Bi2S3, sheet by LAK → electron affinity χ 5.16 eV
ordered WS1.5Se0.5, two-dimensional structure by PBEsol+SOC (remark: doubtful) → electron affinity χ 3.61 eV